First-principles data

Pd₃Au (R3̄m); PET-OMat-S (machine-learned potential); highest Γ-point phonon frequency of the simulation cell: 194.2 cm-1
Hg₂SnGeAs₂P₂ (C2); DFT-LDA; highest Γ-point phonon frequency of the simulation cell: 336.7 cm-1; ΔH_mix relative to Hg₂SnGeP₄ (I4̄) and Hg₂SnGeAs₄ (I4̄): 4.830 meV atom⁻¹
Ba4Si2Se3S5 (P1); r2SCAN meta-GGA; highest Γ-point phonon frequency of the simulation cell: 526.3 cm-1; ΔH_mix relative to Ba₂SiSe₄ (P21/m) and Ba₂SiS₄ (P21/m): 18.44 meV atom⁻¹
Mg4TaNbN6 (C2); PET-OMAD-S (machine-learned potential); highest Γ-point phonon frequency of the simulation cell: 720.8 cm-1
LaSeO (Cmce); MACE-MPA-0 (machine-learned potential); highest Γ-point phonon frequency of the simulation cell: 434.6 cm-1
BeCd₃Se₄ (P4̄3m); r2SCAN meta-GGA; highest Γ-point phonon frequency of the simulation cell: 416.4 cm-1; ΔH_mix relative to BeSe (F4̄3m) and CdSe (F4̄3m): 40.87 meV atom⁻¹
Fr₂Au₂SeS (Amm2); r2SCAN meta-GGA; highest Γ-point phonon frequency of the simulation cell: 328.9 cm-1; ΔH_mix relative to FrAuSe (Cmcm) and FrAuS (Cmcm): 1.554 meV atom⁻¹
MgBeZnTe₃ (Imm2); HSE06 hybrid DFT; highest Γ-point phonon frequency of the simulation cell: 457.1 cm-1